DFT results

According to PBEsol ΔSCF on r2SCAN+rVV10 geometries, a surface O atom (bonded to 2 Hf, and to Si of the adsorbate; 0.1 Å above the adsorbate-free surface's top heavy atom) beside intact adsorbed Si2H6 on clean (001) face of HfO2 in the monoclinic phase (adsorbed at a surface density of 0.95 × 10¹⁴ per cm²) (remark: its lab check passed, but had no case like this; the surface is metastable, as it has a lower form; at best metastable, as a reacted form is lower; a bond of the surface opens) has an O 1s binding energy (referenced to the vacuum level of the adsorbate-free surface, calibrated to one measured line) of 536.70 eV and an O 1s binding energy shift relative to the substrate peak of 0.52 eV.
According to LAK on r2SCAN geometries, a Ga atom (bonded to 4 O; to 5 O without the defect; 2.18 Å from the defect) at an O vacancy with one H 2.8 Å away (charge -1; as H on metal; the missing O was bonded to 2 In, 1 Ga and 1 Zn; the metals nearest to the vacant site are In at 1.5 Å, In at 2.1 Å, Zn at 2.2 Å, Ga at 2.2 Å and Ga at 3.4 Å) in amorphous In-Ga-Zn oxide (In:Ga:Zn = 3:1:2) (remark: such values missed their lab check; a learned potential made the glass; metals trap two of the electrons, and in HSE06 such forms are almost never as stable as charge +1) has a ⁷¹Ga NMR quadrupolar coupling parameter C_Q of 13.3 MHz.
At the optB86b-vdW on r2SCAN geometries level, Rh migration by the interstitial mechanism in Hf (P63/mmc) (remark: the same calculation in r2SCAN missed its lab check) shows a highest saddle-point energy relative to the substitutional solute of 1.87 eV.
According to r2SCAN-D4/SMD//B3LYP-D4, HF2⁻-mediated Ge–Si bond scission in the SiGe model cluster Ge(SiH3)(OH)2-SiH3 in water (6 extra explicit H2O, [etchant] = 1 M, associative pathway) (remark: this method missed its lab check; the change with temperature is unreliable; ωB97M-V's barriers for Ge and SiGe are far above those from measured etch rates) has a log10 of the Eyring rate constant per bond (s⁻¹) at 80 °C and 1 M etchant of -8.5.